Simulation summary

According to PBEsol ΔSCF on r2SCAN geometries, interstitial H in zircon-type hafnium(IV) silicate (charge -1, atom: O with 1 Si at 1.72 Å and 2 Hf at 2.12 to 2.25 Å, 3.3 Å from the defect) (remark: such values missed their lab check) has an O 1s BE shift vs. pristine crystal of -0.90 eV.